DFT results

crystal, space group, functional, E_f [eV atom⁻¹]
Cs2BiAuF6, "Fm-3m, #225", r2SCAN+rVV10, -2.31